With r2SCAN, we obtain for VNbO₄ in P2₁/c a density of states within about 0.4 eV of the Fermi level of 0.238 states/eV per atom, a spin polarisation near the Fermi level of 87.16 % and a largest spin moment on one atom of 1.415 μB. Calculations on Ge₂Si₅C₅ in Cm (4.5 GPa) with r2SCAN yield a density of states within about 0.4 eV of the Fermi level of 0.111 states/eV per atom. Calculations on NbMoS₄ in P3̄m1 ((0001)-plane biaxial strain: +0.8%) with r2SCAN+rVV10 (remark: doubtful: the average over energy may be far from the value at the Fermi level itself, and can even change the other way) yield a density of states within about 0.4 eV of the Fermi level of 0.342 states/eV per atom. With LDA, we obtain for CrTaTe4 in P2/m (no spin) a density of states within about 0.4 eV of the Fermi level of 0.824 states/eV per atom.